First-principles data

At the PBEsol level, TaBiPb2O6 (space group #38) (-1% biaxial strain in the (001) plane) shows a maximum distance from Ta to its first-shell neighbors of 1.906 Å and a strain along the (001) plane normal of 1.816 %.
At the r2SCAN level, TaPb2ScO6 (space group #25) (-3% uniaxial strain along [100]) shows a maximum distance from Ta to its first-shell neighbors of 1.983 Å and a ⟨ε⊥⟩ of 1.502 %.
At the PBE level, Ta2Se5 (space group #65) shows a maximum distance from Ta to its first-shell neighbors of 2.665 Å.
At the PBE level, ordered K0.5Li0.5TaO3 (space group #25) (+0.8% uniaxial strain along [010]) shows a maximum distance from Ta to its first-shell neighbors of 2.145 Å and a ⟨ε⊥⟩ of -0.192 %.
According to PBE, tantala (space group #59) (-1.5% biaxial strain in the (100) plane) has a maximum distance from Ta to its first-shell neighbors of 2.192 Å and a strain along the (100) plane normal of 1.166 %.
At the PBE+D3(BJ) level, Mo2WTaSe8 (space group #8) (+1.5% uniaxial strain along [010]) shows a maximum distance from Ta to its first-shell neighbors of 2.571 Å and a ⟨ε⊥⟩ of -0.274 %.
According to PBEsol, Ta2HfC3 (space group #71) (+0.75% biaxial strain in the (001) plane) has a maximum distance from Ta to its first-shell neighbors of 2.261 Å and a strain along the (001) plane normal of -0.416 %.
According to PBE, WTa (space group #38) has a maximum distance from Ta to its first-shell neighbors of 3.320 Å.